Computed values

Crystal	Space group	Case	Theory	Remark	Result
Sc2Ir6B	Fm-3m	Nb substituting for Sc, 1 in 8	DFT-PBEsol	-	density of states within about 0.4 eV of the Fermi level 0.409 states/eV per atom
MoNi2(001)	I4/mmm	5.4 Å thick film	DFT-PBEsol	-	density of states within about 0.2 eV of the Fermi level 1.028 states/eV per atom
Bi4Sb2SeTe8	-	neutral Bi vacancy (next to 2 Se and 4 Te) in a sheet, 30-atom cell	PBEsol+D3(BJ)	doubtful: the cell, or its vacuum, may be too small for this result	work function 5.3 eV
SrAg6Zn6	C2/m	V_Zn⁰ (site 1 of 2), supercell size: 26 atoms, reference: pure elements	DFT-r2SCAN	-	defect formation energy 0.8 eV
La2Zn6Ge3	P-62m	Al_Zn (7-fold site), on 1 of 18 sublattice sites	DFT-r2SCAN	-	substitution energy 0.3 eV
RuCoNi2	P-6m2	-	DFT-PBEsol	-	energy of formation 0.1 eV per atom
BaNb2O6(010)	C2/m	7.8 Å thick film	DFT-HSE06	-	surface energy 0.6 J/m²
FeCoSn4(100)	I422	9.5 Å thick film	DFT-r2SCAN	-	net moment 0.6 μB per atom
In7GaSe6S2	P1	Ga_i⁰, 32 atoms per supercell	HSE06+D3(BJ)	-	calculated widest gap near the Fermi level 1.355 eV; calculated gap between filled and empty levels 0.000 eV
Ge9C	R3m	Ga_Ge (site 8 of 9), on 1 of 36 sublattice sites	vdW-DF3-opt2	doubtful: it includes the strain energy of another functional's geometry	substitution energy 0.2 eV
MgHfTiO5	Cmc21	-	DFT-HSE06	-	median energy of the optical transitions 9.599 eV
BaCaPt2Ga2	P-3m1	(11-20) surface, 6.6 Å film	vdW-DF	doubtful: it includes the strain energy of another functional's geometry	surface energy 0.9 J/m²
Hf2Nb2Zn(110)	I4/mmm	7.0 Å thick film	DFT-r2SCAN	-	surface energy 2.0 J/m²
YTeBr	Pmmn	sheet, number of layers: 1	HSE03	-	electron affinity 3.9 eV
BaMnWO6	P312	Ba_i⁰, 27 atoms per supercell	MS-B86bl	-	net spin moment of the cell 11 μB; largest spin moment on one atom 4.439 μB
Zr2CoZn	P4/mmm	Nb substituting for Zr, 1 in 16	DFT-PBEsol	-	density of states within about 0.4 eV of the Fermi level 0.770 states/eV per atom; net spin moment of the cell 0.000 μB; largest spin moment on one atom 0.958 μB
ZrPtSSe3	Cm	sheet, number of layers: 1	r2SCAN+D3(BJ)	doubtful	ionization potential 5.7 eV
Ta4V2MnCo5	Amm2	-	DFT-PBEsol	-	density of states within about 0.4 eV of the Fermi level 1.183 states/eV per atom; spin polarisation near the Fermi level -1.93 %; largest spin moment on one atom 1.159 μB; energy of mixing from Ta2VMn3 and Ta2VCo3 in the P63/mmc structure 8.132 meV/atom
MnFe4Ni(010)	Amm2	8.5 Å thick film	DFT-HSE06	doubtful	work function 3.4 eV
ScAuAgGa	-	(110) film, about 9 Å thick, with Zn for the outermost Ag	BEEF-vdW	-	work function 4.2 eV
WMo8Pt3	P2/m	neutral Mo vacancy (site 1 of 5), 24-atom cell	DFT-r2SCAN	-	mean outward shift of the defect site's first shell of neighbours -0.020 Å; largest shift of a host atom 0.058 Å
Nb2NiAs(010)	P21/m	5.4 Å thick film	DFT-PBEsol	-	work function 4.0 eV
CoTeBr	Pmmn	-	rVV10	-	lattice constant a 3.686 Å; lattice constant b 5.211 Å; lattice constant c 7.455 Å
Ga3AlAs4	P3m1	neutral As-on-Ga antisite (site 2 of 6), 48-atom cell, from the pure elements	DFT-HSE06	doubtful: it includes the strain energy of another functional's geometry	defect formation energy 2.5 eV
Y4Sc3	I4/mmm	-	DFT-PBEsol	-	lowest optical phonon at the zone centre (negative if imaginary) 53.09 cm⁻¹
Mg2SnSiP4(100)	I-4	11.6 Å thick film	r2SCAN+rVV10	-	electron affinity 3.8 eV
stannite CuZn2InS4(100)	I-42m	8.1 Å thick film	DFT (LDA)	doubtful: it includes the strain energy of another functional's geometry	surface energy 1.2 J/m²
TiSnPtS6	R3	-	rVV10	-	energy of formation -0.7 eV per atom
FePd4(110)	I4/m	4.3 Å thick film	DFT-PBEsol	-	mean distance to the nearest neighbour 2.590 Å; distance between the film's outermost nuclei 3.083 Å; shortest distance between two atoms 2.572 Å
RbTmO2(11-20)	R-3m	3.4 Å thick film	DFT-HSE06	doubtful	calculated band gap 3.5 eV
Ti2MoAlC2	P63mc	-	DFT-r2SCAN	-	lattice constant a 3.040 Å; lattice constant c 18.52 Å
CdZn2S3	R3m	(11-20) surface, 5.8 Å film	DFT-PBEsol	-	ionization potential 6.1 eV